DFT results

Crystal  Symmetry  Case  experiment  Theory  Remark  Result
Pd2Tl  Pnma  -  -  r2SCAN meta-GGA  -  proportion of the positive part of the thermal expansion coefficient α at 300 K cancelled by phonons with Grüneisen parameter γ < 0, from the r2SCAN functional 0.00 %; αV/3 at 300 K (r2SCAN, full QHA) 19.8 ×10⁻⁶ K⁻¹
Tm-Sc-In compound TmScIn  P6_3/mmc, No. 194  (10-12) face  -  r2SCAN meta-GGA  -  surface formation energy 1.22 J m-2
sodium yttrium oxide Na5YO4  Pbca, No. 61  (001) face  -  r2SCAN meta-GGA  -  surface formation energy 0.67 J m-2
La-Hg compound La5Hg2  C2/c, No. 15  (221) face  -  r2SCAN meta-GGA  -  WF 3.10 eV
Pd2Sb  Cmc21  (150) surface  -  r2SCAN meta-GGA  -  surface formation energy 0.95 J m-2
scandium aluminum boride Sc2AlB6  Pbam, No. 55  -  -  r2SCAN meta-GGA  -  crystal density 3.53 g/cc; energy above the lowest-energy combination of other phases -35 meV/atom; cohesion energy 6.11 eV atom⁻¹; total DOS at the Fermi energy 0.16 per eV per atom
iron aluminum oxide FeAlO3  R-3, No. 148  -  -  r2SCAN+U  -  Λ50 (r2SCAN+U phonon BTE, 300 K) 57.5 nm; four-phonon contribution to the total scattering rate of heat-carrying phonons at 300 K (BTE, r2SCAN+U) 3.8 %
zinc indium selenide ZnIn2Se4  P-3m1, No. 164  temperature: 300  -  HSE06+D3  -  κph at 300 K along the most thermally conductive direction, from the BTE at the HSE06 level 4.98 W/mK; κL,avg (300 K, isotopically pure, BTE, HSE06) 3.69 W/mK; fractional four-phonon scattering rate Γ4/Γ_tot of heat-carrying phonons at 300 K from the HSE06 Boltzmann transport equation (BTE) 11.6 %; phonon MFP at 50% of cumulative κL at 300 K from the HSE06 Boltzmann transport equation 35.4 nm; κ_lat (a axis, 300 K, HSE06 BTE) 4.98 W/mK; lattice thermal conductivity along the b axis at 300 K from the Boltzmann transport equation with HSE06 4.98 W/mK
La-Mg-Cu compound LaMgCu2  P6_3/mmc, No. 194  compare: mixture  -  DFT (PBEsol)  -  DFT energy gap at the PBEsol level 0.00 eV
lead zirconium oxide PbZrO4  P-42_1m, No. 113  -  -  G0W0 from r2SCAN (with r2SCAN's spin-orbit coupling added)  -  calculated Eg^dir (G0W0+SOC) 2.59 eV; smallest vertical gap minus band gap by single-shot GW including spin-orbit effects 0.03 eV
Cr4O9P2  P2_1/c, No. 14  -  -  r2SCAN+U  -  modulus of elasticity in shear 43 GPa; elastic modulus 113 GPa
calcium ruthenium hydride Ca2RuH6  Fm-3m, No. 225  -  -  r2SCAN meta-GGA  -  a-axis lattice thermal conductivity at 300 K (r2SCAN, phonon BTE) 17.33 W/mK; κL along b at 300 K (r2SCAN, phonon BTE) 17.33 W/mK; c-axis κ_lat at 300 K from first-principles Boltzmann transport (r²SCAN) 17.33 W/mK; phonon mean-free-path at a normalised accumulated thermal conductivity of 0.5 at 300 K (Peierls–Boltzmann equation, r²SCAN) 45.3 nm; lattice contribution to the thermal conductivity at 300 K (directional average, single isotope per element, r2SCAN + BTE) 19.21 W/mK; four-phonon contribution to the total scattering rate of heat-carrying phonons at 300 K (BTE, r2SCAN) 16.6 %
La3InO6  Cmc21  -  -  phonons at Γ and the response to a field (r2SCAN)  -  ε_static as supplied to AMSET 17.7; effective polar phonon energy 59 meV
Ga4STe3  P6_3mc, No. 186  -  -  TASK  -  calculated TASK band gap indirectness (E_dir − Eg) 0.00 eV
tantalum iron arsenide TaFeAs  Pnma, No. 62  -  -  r2SCAN meta-GGA  -  net magnetization 0.00 Bohr magnetons per atom
calcium copper oxide Ca5CuO6  C2/m, No. 12  -  -  r2SCAN+U  -  atomic volume 13.1 Å³ per atom
K2PbO2  P-1  -  -  r2SCAN+rVV10  -  atomic volume 21.8 Å³ per atom
Cu2MgS2Se2Si  C2, No. 5  -  -  r2SCANh  without LO-TO splitting  top zone-centre optical mode 497 1/cm
Hg3S2Se  C2, No. 5  -  -  HSE06 with spin-orbit coupling  -  HSE06+SOC band gap 1.53 eV
copper chromium oxide CuCr2O4  I4_1/amd, No. 141  -  -  HSE06, harmonic  -  ZPE (HSE06) 74.4 meV/atom; lowest phonon frequency at cell-doubling wavevectors (HSE06, negative if imaginary) 66 1/cm; HSE06 maximum phonon frequency ω_max 697 1/cm; 1D u_rms (O, 0 K, HSE06) 0.0492 Å; ⟨F⟩_O (HSE06) 243 N/m; 1D u_rms (O, 298 K, HSE06) 0.065 Å
Sr-Sn-Bi compound Sr2SnBi2  Immm, No. 71  (121) face  -  r2SCAN+rVV10  -  surface formation energy 0.54 J m-2
sodium indium sulfide NaInS2  R-3m, No. 166  (10-14) face  -  r2SCAN+rVV10  -  surface formation energy 0.47 J m-2
yttrium gallium telluride Y4GaTe3  P2/c, No. 13  -  -  r2SCAN+rVV10  -  crystal density 5.89 g/cc; energy above the lowest-energy combination of other phases -3 meV/atom; cohesion energy 4.92 eV atom⁻¹; total DOS at the Fermi energy 0.30 per eV per atom
beta-MoO4Zn  -  -  MoO4Zn (P-1): density = 4.34 g/cm³  r2SCAN meta-GGA  -  crystal density 5.72 g/cc; energy above the lowest-energy combination of other phases -28 meV/atom; cohesion energy 5.04 eV atom⁻¹